Computed values

Calculations on one Ne atom on free-standing monolayer 1H-MoS2 with two neighbouring S vacancies in the upper face with RPBE-D3(0) on r²SCAN+rVV10 geometries (remark: r2SCAN+rVV10 missed its lab check on the few such cases measured) yield a ΔE_ads for physisorption on the top side, negative when bound of -0.048 eV.